Crystal  Theory  Remark  Thermochemical threshold energy at 0 K [eV]
Cl⁻ + CBr2⁺ ion-pair channel of gas-phase CClBr2 under electron impact  B2GP-PLYP-D3(BJ)//ωB97X-D3(BJ)  not checked against measurements  8.12